Computed values

compound & system & method & remark & Si 2p core-level shift relative to the mean binding energy inside defect-free Si [eV] \\
\hline
SiO₂/Si(001) under 1.5% biaxial tension & Si atom (bonded to 4 O at 1.62 to 1.64 Å; 5.4 Å from the defect's centre; 4.0 Å into the amorphous SiO2 from the other interface) at interstitial H (charge +1; 4.7 Å into the amorphous SiO2 from the interface) in a stack & HSE06 ΔSCF & atoms' shifts narrowly missed their lab check; one small model of the interface; the frozen core made Si's shifts 12% too large in test molecules; includes this model's interface dipole & 5.03 \\